Relaxed structures from a DFT study of Pt(CO) adsorbed on Si-terminated PtSi(011) (axes b < a < c) precovered with 5.1 Cl per nm²

They can include metastable forms and reference structures, such as a clean host or a free molecule. Learned potentials proposed many of the starting structures, and made any amorphous part.

A slab (CCl8OPt49Si48), relaxed in rev-vdW-DF2 with the first 48 atoms held:
107
Lattice="13.2958 0 0 -5.9615 11.8844 0 0 0 25" pbc="T T F"
Si 6.135 1.099 6
Si 12.101 1.52 6
Si 1.321 4.07 6
Si 7.286 4.491 6
Si -3.494 7.041 6
Si 2.472 7.462 6
Si 4.988 10.012 6
Si -2.342 10.433 6
Pt 3.877 0.831 6.859
Pt 8.06 2.352 6.859
Pt -0.938 3.802 6.859
Pt 3.245 5.323 6.859
Pt 7.544 6.773 6.859
Pt -1.569 8.294 6.859
Pt 2.729 9.744 6.859
Pt 6.912 11.265 6.859
Pt 10.164 0.376 7.21
Pt 1.167 1.826 7.21
Pt 5.35 3.347 7.21
Pt 9.648 4.797 7.21
Pt 0.535 6.318 7.21
Pt 4.834 7.768 7.21
Pt -4.279 9.289 7.21
Pt 0.019 10.739 7.21
Si 7.906 0.108 8.069
Si 10.422 2.658 8.069
Si 3.091 3.079 8.069
Si 5.607 5.629 8.069
Si -1.723 6.051 8.069
Si 0.793 8.601 8.069
Si 6.758 9.022 8.069
Si -4.021 11.572 8.069
Si 4.608 0.151 9.099
Si 7.124 2.701 9.099
Si -0.206 3.122 9.099
Si 2.31 5.672 9.099
Si 8.275 6.093 9.099
Si -2.505 8.643 9.099
Si 3.461 9.065 9.099
Si 5.977 11.615 9.099
Pt 0.567 0.984 9.958
Pt 4.866 2.433 9.958
Pt 9.049 3.955 9.958
Pt 0.051 5.405 9.958
Pt 4.234 6.926 9.958
Pt 8.533 8.376 9.958
Pt -0.58 9.897 9.958
Pt 3.719 11.347 9.958
Pt 6.357 4.931 10.242
Pt 6.94 0.469 10.289
Pt 11.169 1.953 10.261
Pt 2.135 3.441 10.293
Pt -2.687 6.408 10.274
Pt 1.549 7.9 10.266
Pt 5.787 9.38 10.264
Pt -3.269 10.875 10.258
Si 2.861 1.299 11.124
Si 8.931 1.639 11.103
Si -1.957 4.261 11.079
Si 4.134 4.603 11.121
Si 6.517 7.237 11.075
Si -0.69 7.582 11.085
Si 1.703 10.21 11.094
Si 7.783 10.555 11.072
Si 5.495 1.613 12.242
Si -0.452 1.197 12.289
Si 8.07 4.165 12.28
Si 0.721 4.583 12.283
Si 3.215 7.121 12.299
Si 9.209 7.549 12.271
Si -1.587 10.106 12.287
Si 4.378 10.52 12.286
Pt 5.775 3.976 12.959
Pt -3.952 9.839 13.045
Pt 10.511 0.945 13.057
Pt 1.542 2.367 13.077
Pt 10.029 5.35 13.08
Pt 0.874 6.896 13.057
Pt 5.205 8.305 13.061
Pt 0.407 11.29 13.094
Pt 3.555 0.323 13.16
Pt 7.855 1.884 13.232
Pt -1.246 3.381 13.163
Pt 3.033 4.833 13.214
Pt 7.267 6.376 13.154
Pt -1.791 7.833 13.179
Pt 2.433 9.317 13.176
Pt 6.683 10.79 13.161
Si 1.313 0.12 14.107
Si 9.79 3.111 14.148
Si -1.006 5.675 14.11
Si 4.994 6.041 14.103
Si 7.471 8.641 14.1
Si 0.163 9.058 14.132
Si 2.676 11.614 14.127
Pt 5.401 1.816 14.732
Si 3.333 2.9 14.678
Cl 0.864 0.213 16.12
Cl -0.643 5.405 16.121
Cl 4.755 6.252 16.145
Cl 7.843 8.367 16.11
Cl 3.025 11.341 16.142
Cl 9.496 3.302 16.182
Cl -0.212 9.229 16.154
C 5.665 1.675 16.597
Cl 2.597 3.262 16.584
O 5.85 1.577 17.727

A slab (CCl8OPt49Si48), relaxed in rev-vdW-DF2 with the first 48 atoms held:
107
Lattice="13.2958 0 0 -5.9615 11.8844 0 0 0 25" pbc="T T F"
Si 6.135 1.099 6
Si 12.101 1.52 6
Si 1.321 4.07 6
Si 7.286 4.491 6
Si -3.494 7.041 6
Si 2.472 7.462 6
Si 4.988 10.012 6
Si -2.342 10.433 6
Pt 3.877 0.831 6.859
Pt 8.06 2.352 6.859
Pt -0.938 3.802 6.859
Pt 3.245 5.323 6.859
Pt 7.544 6.773 6.859
Pt -1.569 8.294 6.859
Pt 2.729 9.744 6.859
Pt 6.912 11.265 6.859
Pt 10.164 0.376 7.21
Pt 1.167 1.826 7.21
Pt 5.35 3.347 7.21
Pt 9.648 4.797 7.21
Pt 0.535 6.318 7.21
Pt 4.834 7.768 7.21
Pt -4.279 9.289 7.21
Pt 0.019 10.739 7.21
Si 7.906 0.108 8.069
Si 10.422 2.658 8.069
Si 3.091 3.079 8.069
Si 5.607 5.629 8.069
Si -1.723 6.051 8.069
Si 0.793 8.601 8.069
Si 6.758 9.022 8.069
Si -4.021 11.572 8.069
Si 4.608 0.151 9.099
Si 7.124 2.701 9.099
Si -0.206 3.122 9.099
Si 2.31 5.672 9.099
Si 8.275 6.093 9.099
Si -2.505 8.643 9.099
Si 3.461 9.065 9.099
Si 5.977 11.615 9.099
Pt 0.567 0.984 9.958
Pt 4.866 2.433 9.958
Pt 9.049 3.955 9.958
Pt 0.051 5.405 9.958
Pt 4.234 6.926 9.958
Pt 8.533 8.376 9.958
Pt -0.58 9.897 9.958
Pt 3.719 11.347 9.958
Pt 6.941 0.47 10.268
Pt 11.182 1.965 10.278
Pt 2.124 3.438 10.266
Pt 6.361 4.923 10.27
Pt -2.686 6.404 10.275
Pt 1.538 7.9 10.285
Pt 5.792 9.383 10.273
Pt -3.266 10.868 10.267
Si 2.853 1.294 11.079
Si 8.938 1.646 11.081
Si -1.936 4.266 11.105
Si 4.117 4.617 11.076
Si 6.519 7.238 11.076
Si -0.701 7.579 11.119
Si 1.703 10.209 11.083
Si 7.784 10.565 11.082
Si -0.461 1.221 12.292
Si 5.524 1.621 12.288
Si 8.009 4.173 12.269
Si 0.702 4.599 12.27
Si 3.207 7.156 12.285
Si 9.202 7.571 12.264
Si -1.592 10.116 12.285
Si 4.384 10.545 12.285
Pt 9.976 5.354 13.011
Pt 10.505 0.971 13.073
Pt 1.535 2.387 13.052
Pt 5.679 3.929 13.066
Pt 0.867 6.886 13.117
Pt 5.2 8.334 13.077
Pt -3.939 9.874 13.054
Pt 0.397 11.301 13.063
Pt 3.571 0.415 13.168
Pt 7.83 1.895 13.171
Pt -1.236 3.421 13.224
Pt 3.015 4.87 13.163
Pt 7.229 6.368 13.167
Pt -1.771 7.871 13.216
Pt 2.434 9.337 13.173
Pt 6.687 10.812 13.179
Si 1.301 0.159 14.114
Si 3.789 2.712 14.111
Si 9.78 3.136 14.105
Si 4.96 6.096 14.114
Si 7.471 8.656 14.091
Si 0.176 9.074 14.128
Si 2.655 11.634 14.115
Si -0.795 5.576 14.389
Pt -2.735 6.44 15.394
Cl 0.921 0.343 16.135
Cl 4.126 2.462 16.131
Cl 9.361 3.35 16.13
Cl 0.316 4.923 16.056
Cl 4.575 6.284 16.134
Cl 7.915 8.309 16.102
Cl 3.019 11.377 16.131
Cl -0.145 9.33 16.154
C -2.287 6.902 17.164
O -1.945 7.163 18.228

A slab (Cl8Pt48Si48), relaxed in rev-vdW-DF2 with the first 48 atoms held:
104
Lattice="13.2958 0 0 -5.9615 11.8844 0 0 0 25" pbc="T T F"
Si 6.135 1.099 6
Si 12.101 1.52 6
Si 1.321 4.07 6
Si 7.286 4.491 6
Si -3.494 7.041 6
Si 2.472 7.462 6
Si 4.988 10.012 6
Si -2.342 10.433 6
Pt 3.877 0.831 6.859
Pt 8.06 2.352 6.859
Pt -0.938 3.802 6.859
Pt 3.245 5.323 6.859
Pt 7.544 6.773 6.859
Pt -1.569 8.294 6.859
Pt 2.729 9.744 6.859
Pt 6.912 11.265 6.859
Pt 10.164 0.376 7.21
Pt 1.167 1.826 7.21
Pt 5.35 3.347 7.21
Pt 9.648 4.797 7.21
Pt 0.535 6.318 7.21
Pt 4.834 7.768 7.21
Pt -4.279 9.289 7.21
Pt 0.019 10.739 7.21
Si 7.906 0.108 8.069
Si 10.422 2.658 8.069
Si 3.091 3.079 8.069
Si 5.607 5.629 8.069
Si -1.723 6.051 8.069
Si 0.793 8.601 8.069
Si 6.758 9.022 8.069
Si -4.021 11.572 8.069
Si 4.608 0.151 9.099
Si 7.124 2.701 9.099
Si -0.206 3.122 9.099
Si 2.31 5.672 9.099
Si 8.275 6.093 9.099
Si -2.505 8.643 9.099
Si 3.461 9.065 9.099
Si 5.977 11.615 9.099
Pt 0.567 0.984 9.958
Pt 4.866 2.433 9.958
Pt 9.049 3.955 9.958
Pt 0.051 5.405 9.958
Pt 4.234 6.926 9.958
Pt 8.533 8.376 9.958
Pt -0.58 9.897 9.958
Pt 3.719 11.347 9.958
Pt 6.939 0.468 10.269
Pt 11.177 1.956 10.269
Pt 2.124 3.44 10.268
Pt 6.363 4.927 10.269
Pt -2.69 6.411 10.269
Pt 1.548 7.898 10.269
Pt 5.792 9.382 10.269
Pt -3.266 10.869 10.269
Si 2.852 1.296 11.082
Si 8.934 1.644 11.082
Si -1.963 4.266 11.081
Si 4.12 4.615 11.081
Si 6.519 7.238 11.082
Si -0.694 7.586 11.082
Si 1.704 10.209 11.082
Si 7.787 10.557 11.082
Si -0.453 1.209 12.287
Si 5.524 1.623 12.287
Si 8.029 4.181 12.287
Si 0.71 4.595 12.287
Si 3.214 7.152 12.287
Si 9.191 7.566 12.287
Si -1.6 10.123 12.287
Si 4.377 10.537 12.287
Pt 10.5 0.96 13.069
Pt 1.538 2.389 13.068
Pt 5.686 3.932 13.068
Pt 10.019 5.36 13.068
Pt 0.872 6.903 13.068
Pt 5.205 8.331 13.068
Pt -3.943 9.873 13.069
Pt 0.39 11.302 13.069
Pt 3.57 0.421 13.172
Pt 7.83 1.894 13.172
Pt -1.244 3.392 13.172
Pt 3.015 4.865 13.172
Pt 7.237 6.363 13.172
Pt -1.799 7.837 13.172
Pt 2.423 9.334 13.172
Pt 6.683 10.808 13.172
Si 1.297 0.155 14.115
Si 3.796 2.714 14.114
Si 9.778 3.126 14.115
Si -1.018 5.685 14.115
Si 4.963 6.096 14.115
Si 7.464 8.656 14.115
Si 0.149 9.068 14.115
Si 2.65 11.627 14.115
Cl 0.903 0.35 16.131
Cl 4.148 2.45 16.13
Cl 9.386 3.32 16.131
Cl -0.669 5.423 16.132
Cl 4.571 6.291 16.131
Cl 7.813 8.393 16.132
Cl -0.243 9.262 16.131
Cl 2.999 11.364 16.132
